According to RPBE//rev-vdW-DF2, the decomposition of adsorbed RuF5 to adsorbed RuF4 and adsorbed F on aluminum-terminated RuAl(100) with 14.9 preadsorbed aluminum atoms per square nanometer (1.07 nm² cell) (remark: the surface itself rearranges; the layer is metastable; further bonds break past the saddle; the top lies below the separated reactants or products) has an energy of the transition state relative to the gas-phase reactant of -6.16 eV and an energy of the transition state less that on the clean surface, both relative to the gas of 1.05 eV. According to r²SCAN ΔSCF on r²SCAN+rVV10 geometries, a Cl atom (in CH3Cl2Si; bonded to Si, and to Hf of the surface; one of 2 alike) of reacted SiMeCl3 (split into CH3Cl2Si (on Hf and O) and Cl (on Hf)) on bare monoclinic-phase HfO2 (-111) substrate (coverage 0.76 per nm²) (remark: its lab check passed, but had no case like this; other products may be lower) has a core-level Cl 2p3/2 binding energy (from the vacuum level of the adsorbate-free surface, calibrated to one measured line) of 205.58 eV. According to RPBE ΔSCF on r²SCAN+rVV10 geometries, an F atom (bonded to 3 Co of the surface; one of 3 alike) of reacted ClF3 (split into Cl (on Co) and 3 × F (on Co)) on bare Co(0001) (coverage 1.19 per nm²) (remark: not checked against measurements; other products may be lower) has a core-level F 1s binding-energy shift (relative to F bonded to Cl in gaseous ClF3, a mean over 3 such atoms, after adding the adsorbate-free surface's work function) of -4.48 eV. According to r²SCAN, an O atom (bonded to 1 In and 3 Zn; 3.74 Å from the defect) at an O vacancy (charge 0; the missing O was bonded to 1 In, 1 Ga and 1 Zn; nearest metals Ga at 1.7 Å, Zn at 1.9 Å, In at 2.4 Å, Zn at 3.0 Å and Zn at 3.5 Å) in amorphous mixed oxide of indium, gallium and zinc in the atomic proportions 4:2:3 (remark: not checked against measurements; a learned potential made the glass; with the core hole its sign may differ) has an initial-state O 1s binding-energy shift (relative to its element's mean in the defect-free film) of 0.03 eV and an initial-state O 1s binding-energy shift (relative to the same atom without the defect) of 0.07 eV.